{"formula": "ScGaN2", "sg": "R-3m", "case": "-0.5% biaxial strain in the (0001) plane", "xc": "PET-OMat-S (machine-learned potential)", "ΔE vs. the undeformed cell [meV per atom]": 0.760, "average in-plane stress (σxx + σyy)/2 (tensile > 0) [GPa]": -2.294}
{"formula": "HfZrS₄", "sg": "P-3m1, No. 164", "case": "under uniaxial strain of -1.6% in the [1-100] direction", "xc": "PET-OMat-S+D3(BJ) (machine-learned potential)", "ΔE vs. the undeformed cell [meV per atom]": 2.090, "uniaxial stress (tension positive) [GPa]": -1.989}
{"formula": "AlIn₂Ga₃As₆", "sg": "Cm, No. 8", "case": "[001]–[010] shear strain: +1.2%", "xc": "MACE-MPA-0 (machine-learned potential)", "ΔE vs. the undeformed cell [meV per atom]": 0.356, "shear stress τ [GPa]": 0.370}
{"formula": "Mn3ZnF8", "sg": "P-42m", "case": "-1.2% uniaxial strain along [001]", "xc": "SevenNet-0 (machine-learned potential)", "ΔE vs. the undeformed cell [meV per atom]": 0.559, "uniaxial stress (tension positive) [GPa]": -1.244}
{"formula": "AlB₂P₂As", "sg": "P3m1, No. 156", "case": "+1% (10-10) biaxial strain", "xc": "MACE-MPA-0 (machine-learned potential)", "ΔE vs. the undeformed cell [meV per atom]": 1.256, "average in-plane stress (σxx + σyy)/2 (tensile > 0) [GPa]": 1.364}
{"formula": "B₂NP", "sg": "P3m1, No. 156", "case": "under uniaxial strain of -0.5% in the [1-100] direction", "xc": "DFT-PBEsol", "ΔE vs. the undeformed cell [meV per atom]": 0.322, "uniaxial stress (tension positive) [GPa]": -2.283}
{"formula": "TiSnS₄", "sg": "P-3m1, No. 164", "case": "+2.4% biaxial strain in (0001), no Poisson relaxation", "xc": "DFT (LDA)", "ΔE vs. the undeformed cell [meV per atom]": 12.29, "average in-plane stress (σxx + σyy)/2 (tensile > 0) [GPa]": 3.963}
{"formula": "HfW₂TiSi₄", "sg": "Pm, No. 6", "case": "+1% biaxial strain in (001), no Poisson relaxation", "xc": "SevenNet-0 (machine-learned potential)", "ΔE vs. the undeformed cell [meV per atom]": 2.896, "average in-plane stress (σxx + σyy)/2 (tensile > 0) [GPa]": 2.988}
{"formula": "Fe3Co6InAl2", "sg": "Immm", "case": "-1.2% biaxial strain in the (001) plane", "xc": "MACE-MPA-0 (machine-learned potential)", "ΔE vs. the undeformed cell [meV per atom]": 4.546, "average in-plane stress (σxx + σyy)/2 (tensile > 0) [GPa]": -5.118}
{"formula": "B20 nickel monosilicide", "sg": "P2₁3, No. 198", "case": "under uniaxial strain of -4.5% in the [111] direction", "xc": "MACE-MPA-0 (machine-learned potential)", "ΔE vs. the undeformed cell [meV per atom]": 13.64, "uniaxial stress (tension positive) [GPa]": -8.527}
{"formula": "Ge₂SSe", "case": "freestanding sheet, isotropic in-plane strain of +4.8%", "xc": "revPBE", "remark": "doubtful: it relaxed to a cell whose proportions differ from the given one's by over 8%", "ΔE vs. the undeformed cell [meV per atom]": 17.79, "mean normal membrane stress (tension positive) [N/m]": 1.218}
{"formula": "Sc₂TaNbO₈", "sg": "P2, No. 3", "case": "[010]–[100] shear strain: +6.75%", "xc": "optB88-vdW", "ΔE vs. the undeformed cell [meV per atom]": 11.97, "shear stress τ [GPa]": 4.795}
{"formula": "SiO₂ (silicon dioxide)", "sg": "P6₂22, No. 180", "case": "[0001]–[11-20] shear strain: +1.2%", "xc": "non-SCC DFTB (tight binding)", "ΔE vs. the undeformed cell [meV per atom]": -0.037, "shear stress τ [GPa]": -0.017}
{"formula": "CuAu-ordered GaAlN2", "sg": "P-4m2", "case": "-1.5% biaxial strain in the (110) plane, other dimensions held", "xc": "SevenNet-l3i5 (machine-learned potential)", "ΔE vs. the undeformed cell [meV per atom]": 6.376, "average in-plane stress (σxx + σyy)/2 (tensile > 0) [GPa]": -6.302}
{"formula": "tetragonal zirconium oxide", "case": "under uniaxial strain of +2% in the [001] direction", "xc": "PW91", "ΔE vs. the undeformed cell [meV per atom]": 3.016, "uniaxial stress (tension positive) [GPa]": 4.451}
{"formula": "B2 CuZr", "case": "+3% (111) biaxial strain", "xc": "EAM (force field)", "ΔE vs. the undeformed cell [meV per atom]": 20.83, "average in-plane stress (σxx + σyy)/2 (tensile > 0) [GPa]": 6.232}
{"formula": "Zr3Ta3Mo2Si4", "sg": "Amm2", "case": "+3.6% shear strain between [100] and [001]", "xc": "MACE-MPA-0 (machine-learned potential)", "ΔE vs. the undeformed cell [meV per atom]": 7.476, "shear stress τ [GPa]": 3.961}
{"formula": "A15 Mo3Si", "sg": "Pm-3n", "case": "-3% biaxial strain in the (110) plane, other dimensions held", "xc": "DFT-PBEsol", "ΔE vs. the undeformed cell [meV per atom]": 55.99, "average in-plane stress (σxx + σyy)/2 (tensile > 0) [GPa]": -22.03}
{"formula": "CuAu-ordered Ga₂SbAs", "sg": "P-4m2, No. 115", "case": "-1.6% (110) biaxial strain", "xc": "DFT-PBE", "ΔE vs. the undeformed cell [meV per atom]": 3.965, "average in-plane stress (σxx + σyy)/2 (tensile > 0) [GPa]": -1.484}
{"formula": "Al₃As₂Sb", "sg": "P3m1, No. 156", "case": "under uniaxial strain of +1.5% in the [1-100] direction", "xc": "SevenNet-l3i5 (machine-learned potential)", "ΔE vs. the undeformed cell [meV per atom]": 1.288, "uniaxial stress (tension positive) [GPa]": 1.069}
{"formula": "WMo", "sg": "P2/m, No. 10", "case": "+3% (001) biaxial strain", "xc": "PET-OMAD-S (machine-learned potential)", "ΔE vs. the undeformed cell [meV per atom]": 35.13, "average in-plane stress (σxx + σyy)/2 (tensile > 0) [GPa]": 11.86}
{"formula": "MgMnZnN₃", "sg": "Cc, No. 9", "case": "+2.4% (100) biaxial strain", "xc": "PET-OMat-S (machine-learned potential)", "ΔE vs. the undeformed cell [meV per atom]": 9.675, "average in-plane stress (σxx + σyy)/2 (tensile > 0) [GPa]": 5.381}
{"formula": "ZnSnO₃ (zinc metastannate)", "sg": "C2/m, No. 12", "case": "under uniaxial strain of +3.6% in the [010] direction", "xc": "DFT-PBEsol", "ΔE vs. the undeformed cell [meV per atom]": 10.34, "uniaxial stress (tension positive) [GPa]": 7.468}
{"formula": "WMoO₆", "sg": "Amm2, No. 38", "case": "-1% (001) biaxial strain", "xc": "CHGNet 0.3.0 (machine-learned potential)", "ΔE vs. the undeformed cell [meV per atom]": 2.138, "average in-plane stress (σxx + σyy)/2 (tensile > 0) [GPa]": -2.365}
{"formula": "KRbAu₂O₄", "sg": "Amm2, No. 38", "case": "-1% (001) biaxial strain", "xc": "DFT-PBEsol", "ΔE vs. the undeformed cell [meV per atom]": 1.416, "average in-plane stress (σxx + σyy)/2 (tensile > 0) [GPa]": -0.898}
{"formula": "CsLaNb₂O₇", "sg": "P4/mmm, No. 123", "case": "uniaxially strained by +2% along [100], zero transverse strain", "xc": "PET-MAD-S 1.6 (machine-learned potential)", "ΔE vs. the undeformed cell [meV per atom]": 4.157, "uniaxial stress (tension positive) [GPa]": 4.221}
{"formula": "SnGeSi₂O₈", "sg": "C2, No. 5", "case": "under uniaxial strain of -1.6% in the [100] direction", "xc": "SevenNet-0 (machine-learned potential)", "ΔE vs. the undeformed cell [meV per atom]": 0.418, "uniaxial stress (tension positive) [GPa]": -0.484}
{"formula": "γ-silicon nitride", "sg": "Fd-3m, No. 227", "case": "+1.6% (110) biaxial strain", "xc": "DFT-r2SCAN", "remark": "doubtful", "ΔE vs. the undeformed cell [meV per atom]": 10.12}
{"formula": "SnSi₃", "sg": "Pmn2₁, No. 31", "case": "[010]–[100] shear strain: +3.6%", "xc": "GFN1-xTB (tight binding)", "ΔE vs. the undeformed cell [meV per atom]": 2.114, "shear stress τ [GPa]": 0.777}
{"formula": "NbTi3C4", "sg": "R-3m", "case": "+2% biaxial strain in the (0001) plane", "xc": "GFN1-xTB (tight binding)", "ΔE vs. the undeformed cell [meV per atom]": 10.98, "average in-plane stress (σxx + σyy)/2 (tensile > 0) [GPa]": 8.810}
{"formula": "Mo₃InTe₃", "sg": "P6₃/m, No. 176", "case": "+3% biaxial strain in (0001), no Poisson relaxation", "xc": "DFT-r2SCAN", "ΔE vs. the undeformed cell [meV per atom]": 7.792, "average in-plane stress (σxx + σyy)/2 (tensile > 0) [GPa]": 1.443}
{"formula": "wurtzite gallium(III) nitride", "case": "[0001]–[11-20] shear strain: +3.6%", "xc": "PET-OMAD-S (machine-learned potential)", "ΔE vs. the undeformed cell [meV per atom]": 4.033, "shear stress τ [GPa]": 3.105}